First-principles data

With HSE06 on r2SCAN geometries, we obtain for an O atom (bonded to 4 Zn; 3.11 Å from the defect) at interstitial H (charge -1; as a hydroxyl; nearest metals Zn at 2.3 Å, Zn at 2.4 Å, Zn at 2.5 Å, In at 2.9 Å and Zn at 2.9 Å) in In-Ga-Zn oxide (amorphous, 5:1:6 metal atomic ratio) (remark: such values missed their lab check; a learned potential made the glass; it may ionize in a larger cell; metals trap two of the electrons, and in HSE06 such forms are almost never as stable as charge +1; includes a lasting rearrangement of the glass) a ¹⁷O quadrupole coupling constant (C_Q) of -1.55 MHz.
Calculations on an O atom (bonded to 1 In, 1 Ga and 1 Zn; 2.66 Å from the defect) at interstitial H (charge -1; as H on metal; nearest metals Ga at 1.6 Å, In at 2.2 Å, Zn at 2.6 Å, Zn at 2.7 Å and Ga at 3.6 Å) in amorphous In-Ga-Zn oxide (In:Ga:Zn = 1:1:2) with HSE06 on r2SCAN geometries (remark: such values missed their lab check; a learned potential made the glass; usually not the lowest form at this charge; includes a lasting rearrangement of the glass) yield a ¹⁷O quadrupole coupling constant (C_Q) of 4.48 MHz.
Calculations on an O atom (bonded to 2 In and 1 Ga; 3.47 Å from the defect) at an O vacancy (charge 0; the missing O was bonded to 2 Ga; nearest metals Ga at 1.6 Å, Ga at 1.7 Å, Ga at 2.6 Å, In at 3.3 Å and In at 3.5 Å) in amorphous In-Ga oxide (In:Ga = 1:2) with LAK on r2SCAN geometries (remark: such values missed their lab check; a learned potential made the glass) yield a ¹⁷O quadrupole coupling constant (C_Q) of 5.43 MHz.
Calculations on an O atom (bonded to 4 In; 2.82 Å from the defect) at an O vacancy holding one H (charge +1; as H on metal; the missing O was bonded to 3 In; nearest metals In at 2.0 Å, In at 2.3 Å, In at 2.3 Å, Zn at 3.0 Å and In at 3.4 Å) in amorphous In-Zn oxide (In:Zn = 5:1) with r2SCAN (remark: such values missed their lab check; a learned potential made the glass) yield a ¹⁷O quadrupole coupling constant (C_Q) of 1.89 MHz and a quadrupole asymmetry parameter η of 0.52.
Calculations on an O atom (bonded to 4 In at 2.08 to 2.32 Å) in amorphous oxide of In and Ga in the atomic ratio 2:1 (defect-free, quenched sample 3) with HSE06 on r2SCAN geometries (remark: such values missed their lab check; a learned potential made the glass) yield a ¹⁷O quadrupole coupling constant (C_Q) of -0.69 MHz.
Calculations on an O atom (bonded to 3 Ga; 3.65 Å from the defect) at interstitial H (charge -1; as H on metal; nearest metals Zn at 1.7 Å, Zn at 1.7 Å, Zn at 3.2 Å, Ga at 3.3 Å and Ga at 3.3 Å) in amorphous oxide of Ga and Zn in the atomic ratio 1:1 with HSE06 on r2SCAN geometries (remark: such values missed their lab check; a learned potential made the glass; usually not the lowest form at this charge) yield a ¹⁷O quadrupole coupling constant (C_Q) of 5.56 MHz.
Calculations on an O atom (bonded to 2 Ga and 1 Zn; to 2 Ga and 2 Zn without the defect; 1.88 Å from the defect) at an O vacancy holding two H (charge +2; as one H on metal and a hydroxyl; the missing O was bonded to 3 Ga; nearest metals Ga at 1.8 Å, Ga at 2.0 Å, Ga at 2.2 Å, Ga at 3.1 Å and Zn at 3.6 Å) in amorphous oxide of Ga and Zn in the atomic ratio 5:1 with r2SCAN (remark: such values missed their lab check; a learned potential made the glass) yield a ¹⁷O quadrupole coupling constant (C_Q) of 5.65 MHz and a quadrupole asymmetry parameter η of 0.34.
With r2SCAN, we obtain for an O atom (bonded to 2 In and 1 Ga; 3.10 Å from the defect) at an O vacancy holding one H (charge -1; as H on metal; the missing O was bonded to 2 In and 2 Zn; nearest metals In at 1.7 Å, Zn at 1.9 Å, In at 2.1 Å, Zn at 2.4 Å and Ga at 3.4 Å) in amorphous phase of InGaZnO4 (3 K/ps quench) (remark: such values missed their lab check; a learned potential made the glass; it may ionize in a larger cell; metals trap two of the electrons, and in HSE06 such forms are almost never as stable as charge +1) a ¹⁷O quadrupole coupling constant (C_Q) of 5.16 MHz and a quadrupole asymmetry parameter η of 0.51.
With LAK on r2SCAN geometries, we obtain for an O atom (bonded to 1 In, 2 Ga and 1 Zn; 3.71 Å from the defect) at interstitial H (charge +1; as a hydroxyl; nearest metals Ga at 2.4 Å, Ga at 2.5 Å, Ga at 2.5 Å, Zn at 2.6 Å and In at 3.1 Å) in In-Ga-Zn oxide (amorphous, 1:3:2 metal atomic ratio) (remark: such values missed their lab check; a learned potential made the glass) a ¹⁷O quadrupole coupling constant (C_Q) of -2.36 MHz.
Calculations on an O atom (bonded to 2 In and 1 Zn; to 2 In and 2 Zn without the defect; 1.78 Å from the defect) at an O vacancy (charge +2; the missing O was bonded to 1 In and 2 Zn; nearest metals Zn at 2.0 Å, In at 2.1 Å, Zn at 2.4 Å, Zn at 3.4 Å and Zn at 3.4 Å) in amorphous oxide of In and Zn in the atomic ratio 1:1 with r2SCAN (remark: such values missed their lab check; a learned potential made the glass; includes a lasting rearrangement of the glass) yield a ¹⁷O quadrupole coupling constant (C_Q) of 4.12 MHz and a quadrupole asymmetry parameter η of 0.24.
With HSE06 on r2SCAN geometries, we obtain for an O atom (bonded to 2 In and 2 Ga; 3.51 Å from the defect) at an O vacancy with two H 2.1 and 4.1 Å away (charge +2; as one H on metal and a hydroxyl; the missing O was bonded to 1 In and 2 Ga; the metals nearest to the vacant site are Ga at 2.4 Å, In at 2.5 Å, Ga at 2.6 Å, In at 3.2 Å and In at 3.3 Å) in In-Ga-Zn oxide (amorphous, 3:2:1 metal atomic ratio) (remark: such values missed their lab check; a learned potential made the glass) a ¹⁷O quadrupole coupling constant (C_Q) of -3.11 MHz.
With r2SCAN, we obtain for an O atom (bonded to 3 In and 1 Zn; 3.40 Å from the defect) at interstitial H (charge -1; as a hydroxyl; nearest metals Zn at 2.3 Å, Zn at 2.4 Å, Zn at 2.7 Å, In at 2.7 Å and In at 3.0 Å) in amorphous oxide of In and Zn in the atomic ratio 2:1 (remark: such values missed their lab check; a learned potential made the glass; it may ionize in a larger cell; metals trap two of the electrons, and in HSE06 such forms are almost never as stable as charge +1) a ¹⁷O quadrupole coupling constant (C_Q) of -1.52 MHz and a quadrupole asymmetry parameter η of 0.76.